DFT results

bare TiN(100) surface, tricarbonyl(cycloheptatriene)molybdenum adsorbed on a full inhibitor layer of 3-hexyne (bound by hexyne → C6H9* + ½ H2; 2.8 per nm²), slab cell with a surface area of 1.78 nm²; transition-state theory on optB88-vdW//r2SCAN+rVV10 (remark: not checked against measurements; with estimated vibrations); Arrhenius activation energy for molecular desorption (250 °C) 0.67 eV; log10 of the molecular desorption rate constant in s⁻¹ at 150 °C 9.9; log10 of the molecular desorption rate constant in s⁻¹ at 250 °C 11.4; log10 of the molecular desorption rate constant in s⁻¹ at 350 °C 12.5